DFT results

We ran r2SCAN on rhombohedral nickel bismuth arsenide Ni$_{11}$Bi$_{3}$As$_{10}$ in R$\bar{3}$m and found that its cell volume per atom is 16.1 Å3/atom.
When orthorhombic W-Ir compound WIr$_{2}$ in Cmcm is calculated with LDA, the cell volume per atom is 14.2 Å3/atom.
We ran r²SCAN+rVV10 on Na2PbZnO4 in P2/m and found that its cell volume per atom is 11.9 Å3/atom.
We ran PBE on CrB-type ThPt and found that its cell volume per atom is 24.8 Å3/atom.